Simulation summary

crystal & symmetry & case & theory & result \\
\hline
CsAuZrF6 & C2, #5 & - & r2SCAN & electron band mass 1.00 m₀ \\
InGa2B2As5 & R3m & - & PET-MAD-S 1.6 (machine-learned potential) & Hill-averaged shear modulus G_H 49.62 GPa; E_VRH 122.4 GPa; second-order elastic constant C11 133.6 GPa; second-order elastic constant C12 39.68 GPa; second-order elastic constant C13 39.74 GPa; second-order elastic constant C33 193.3 GPa \\
Hf2ZrCrN2 & Amm2 & - & r2SCAN & lattice parameter a 3.202 Å; b-axis length 7.523 Å; length of lattice vector c 7.141 Å; mass density 10.20 g cm⁻³; average distance from each atom to its closest neighbor 2.127 Å; mean nearest-neighbour (NN) distance of chromium for a coordination number of 3 2.029 Å \\
Ga4AsPSb2 & I-4, #82 & - & SCAN+rVV10 & electron band mass 0.04 m₀ \\
Cd4SSe2Te & R3m, #160 & +2% (10-10) biaxial strain & MACE-MPA-0 (machine-learned potential) & elastic strain energy 4.485 meV/atom; mean biaxial stress (tension positive) 1.168 GPa \\
WMoSiGe3 & Cm, #8 & - & HSE06 & DOS near E_F (about ±0.2 eV) 0.076 states/eV per atom \\
In6P2As3Sb & P-4m2, #115 & - & r2SCAN & V/N 28.6 Å^3/atom \\
Ba3RaF8 & Pm-3m, #221 & - & HSE06 & mass density 5.358 g cm⁻³; average distance from each atom to its closest neighbor 2.701 Å; lattice parameter a 6.256 Å; mean nearest-neighbour (NN) distance of radium for a coordination number of 8 2.745 Å; mean nearest-neighbour (NN) distance of barium for a coordination number of 8 2.697 Å \\
RbMgScCl6 & P312, #149 & - & DD-PBE0 & theoretical minimum vertical band gap 7.945 eV \\
GaAlTeS & P3m1 & -1.6% biaxial strain in the (0001) plane & r²SCAN+D3(BJ) & lattice parameter a 3.774 Å; length of lattice vector c 8.235 Å; mass density 4.191 g cm⁻³; average distance from each atom to its closest neighbor 2.444 Å; distance from sulfur to the closest atom in its first coordination shell 2.364 Å; largest S–ligand distance in the first coordination shell 2.364 Å \\
Cu2CdPbSTe3 & Cm, #8 & lattice parameters set to Cu2CdGeSTe3 values & LDA & DOS near E_F (about ±0.2 eV) 0.157 states/eV per atom \\
Mg2CdZnSe4 & R3m, #160 & lattice parameters set to Mg2CdZnS4 values & HSE06 & theoretical band gap 2.70 eV \\
ZrTiO4 (zirconium titanate) & C2, #5 & +3% (001) biaxial strain & PBEsol & elastic strain energy 14.13 meV/atom; mean biaxial stress (tension positive) 5.793 GPa \\
NbH (niobium monohydride) & Cccm, #66 & - & r2SCAN & transverse elastic wave velocity in the polycrystal 3.052 km/s; Debye temperature Θ_D from the average sound velocity 467.6 K \\
ZrCoNiSi2 & I-4m2, #119 & -1% uniaxial strain parallel to [001] & PBEsol & DOS near E_F (about ±0.2 eV) 0.678 states/eV per atom; electron spin polarization in an energy window around E_F 8.14 %; maximum local spin moment 0.420 μ_B; elastic strain energy 0.683 meV/atom; uniaxial normal stress (compression negative) -1.975 GPa \\
In3NSb2 & P3m1 & - & HSE06 & DOS near E_F (about ±0.4 eV) 0.117 states/eV per atom \\